## SiMe3(NHSiMe3) adsorbed on bare Si(100), with buckled dimers (p(2×2)), coverage 0.85 per nm², reacted: split into SiC3H9 (on Si) and SiC3H10N (on Si), 1 Si-N bond opened
HSE06-D3//r2SCAN+rVV10 results
remark: the same calculation in r2SCAN+rVV10 missed its lab check; other products may be lower
reactive chemisorption energy, gas-phase reference (negative = exothermic): -2.88 eV

## ClF3 adsorbate on Si–CH3-functionalized α-cristobalite SiO2(101) (Si–CH3: 4.9 nm⁻²), coverage 0.61 per nm², reacted: split into FCl (unbound), CH3F (with CH3 from the surface, unbound) and F (on Si), 2 Cl-F bonds opened
rev-vdW-DF2//r2SCAN+rVV10 results
remark: not checked against measurements; other products may be lower
reactive chemisorption energy, gas-phase reference (negative = exothermic): -4.54 eV